CrP2(100) slab (#12), 14.1 Å film / DFT (LDA) / WF: 4.9 eV
CuIn2AsSe2 (I-4m2) / r2SCAN+D4 / average volume per atom: 26 Å³ per atom